Computed values

Within DFT-r2SCAN, a Ga atom (bonded to 4 O; 2.43 Å from the defect) at interstitial H (charge -1; as a hydroxyl; nearest metals Ga at 2.4 Å, Zn at 2.6 Å, In at 2.6 Å, Ga at 3.0 Å and Ga at 3.1 Å) in InGaZnO4 in a low-density amorphous state at 4.75 g/cm³ (remark: not checked against measurements; a learned potential made the glass; metals trap two of the electrons, and in HSE06 such forms are almost never as stable as charge +1; includes a lasting rearrangement of the glass; without the cell's charged background, about 0.2 eV higher per unit of positive charge; with the core hole its sign may differ) is found to have an initial-state Ga 1s binding energy relative to the average for gallium in the defect-free film of 0.32 eV and an initial-state contribution to the Ga 1s binding energy shift, referenced to the same atom with no defect present of 0.89 eV.
The reaction O-H* + SiMe2(nBu)(NMe2) → O-SiMe2(nBu)* + HNMe2 (SiMe2(nBu)(NMe2) = butyl(dimethylamino)dimethylsilane) on amorphous SiO2 with 4.1 OH/nm² (cell footprint 1.45 nm²) was studied in ωB97M-V//r2SCAN+rVV10 (remark: not checked against measurements; one patch of a glass that a learned potential made; the gaseous product is hardly bound there; the slab has a lower form), where its reaction energy before product desorption, relative to the separated reactants equals -1.32 eV.
Within DFT-PBEsol, wurtzite GaN with B on 16.7% of the cation sites (stress-free, one quasi-random Ga40B8N48 cell, single domain) (remark: not checked against measurements; functionals disagree widely) is found to have a piezoelectric stress coefficient e33 of -0.34 C/m2.
Within ωB97X-D3(BJ), gaseous chd⁺ (doublet, cation of: 1,3-cyclohexadiene) is found to have a C-H bond length (min.) of 1.094 Å, a largest bond distance r(C–H) of 1.112 Å, a shortest C–C bond length of 1.389 Å and a longest bond distance R(C–C) of 1.531 Å.
The reaction O-H* + ZrCl4 → O-ZrCl3* + HCl (first ligand exchange) on monoclinic HfO2(-111) with hydroxyl coverages of 2.3 OH/nm² (terminal) and 2.3 OH/nm² (bridging) (cell cross-section 1.31 nm² parallel to the surface) was studied in r2SCAN+rVV10 (remark: not checked against measurements), where its energy of the separated products relative to the separated reactants equals -1.77 eV, its energy of reaction from isolated reactants to adsorbed products, before any product desorbs equals -2.42 eV and its desorption energy of the volatile product equals 0.65 eV.
Within transition-state theory with Eckart tunneling on PW6B95-D3(BJ)//ωB97X-D3(BJ), the gas-phase reaction MoOCl4 + B(OH)(OSiH3)2 → MoO(OB(OSiH3)2)Cl3 + HCl (second reactant: a molecular model of boron's hydroxyl; surface modeled: silica) (remark: not checked against measurements) is found to have a decadic logarithm of the reaction rate constant in cm³ per molecule per second at 100 °C in the high-pressure limit of -19.5, a decadic logarithm of the reaction rate constant in cm³ per molecule per second at 200 °C in the high-pressure limit of -18.7, a decadic logarithm of the reaction rate constant in cm³ per molecule per second at 300 °C in the high-pressure limit of -18.1 and a decadic logarithm of the reaction rate constant in cm³ per molecule per second at 400 °C in the high-pressure limit of -17.7.
Within scalar-relativistic LDA, an isolated P⁰–Ar⁰ atom pair (lowest potential curve found, separated-atom asymptote set to zero) (remark: not checked against measurements) is found to have an interatomic potential energy U(r) at r = 0.45 Å of 896.3 eV, an interatomic potential energy U(r) at r = 0.5 Å of 668.0 eV, an interatomic potential energy U(r) at r = 0.6 Å of 400.0 eV, an interatomic potential energy U(r) at r = 0.7 Å of 259.9 eV, an interatomic potential energy U(r) at r = 0.8 Å of 177.8 eV and an interatomic potential energy U(r) at r = 0.9 Å of 121.6 eV.
Ge_Ti in C54-titanium disilicide was studied in DFT-PBEsol (remark: not checked against measurements), where its defect relaxation volume equals 5.0 Å3, its strain derivative of the formation energy under tensile biaxial strain in the (001) plane equals 3 meV/% and its formation energy change per unit tensile strain under [100] uniaxial stress equals 28 meV/%.
The reaction Ge2H6(g) → GeH3* + GeH3* (dissociative adsorption; the two halves go to facing atoms of two dimer rows) at whichever two nearby dimer atoms give the lowest path (bare Si and bare Si) on biaxially strained (+3.0%) clean Si(001)-(2×1) (cell cross-section 2.51 nm² parallel to the surface) was studied in transition-state theory on r2SCAN+rVV10 (remark: this method missed its lab check on barriers; the path was followed in a higher electronic state), where its log10 of the gas-surface reaction rate in s⁻¹ per free site at a reactant gas pressure of 1 Torr and 400 °C equals 2.0, its log10 of the gas-surface reaction rate in s⁻¹ per free site at a reactant gas pressure of 1 Torr and 600 °C equals 2.0, its log10 of the gas-surface reaction rate in s⁻¹ per free site at a reactant gas pressure of 1 Torr and 800 °C equals 2.0, its log10 of the gas-surface reaction rate in s⁻¹ per free site at a reactant gas pressure of 1 Torr and 1000 °C equals 2.1, its base-10 logarithm of the rate constant (s⁻¹) at 400 °C, with the adsorbed state as the initial state equals 8.1 and its base-10 logarithm of the rate constant (s⁻¹) at 600 °C, with the adsorbed state as the initial state equals 9.1.
Hf_Be in wurtzite beryllia in P6_3mc was studied in DFT-HSE06, where its E_ZPL (hole capture, initial charge +1) equals 5.60 eV, its lattice relaxation energy for hole capture by the +1 charge state equals 1.14 eV, its average phonon energy for hole capture in charge state +1 equals 103 meV, its lower limit on the Huang–Rhys factor for hole capture by a center of charge +1 equals 11.1, its classical energy barrier for hole capture by multiphonon emission at charge +1 equals 4.36 eV and its PL peak position for radiative hole capture by the +1 charge state equals 4.46 eV.
Within r2SCAN+rVV10, NF3 on hydroxylated α-Al2O3(0001) with 15.3 bridging OH per nm² (molecularly adsorbed at 0.73 per nm²) (remark: not checked against measurements) is found to have an E_slab+ads − E_slab − E_ads,free of -0.25 eV.
F_O-N_O in bixbyite indium(III) oxide (charge +1, spin 1/2, about C1 symmetry, nucleus: In with 5 O at 2.09 to 2.21 Å and 1 N at 2.54 Å, 2.54 Å from the atom with the most spin) was studied in DD-PBE0 on HSE06 geometries, where its net unpaired spin inside the atomic Voronoi polyhedron equals 0.015 electrons.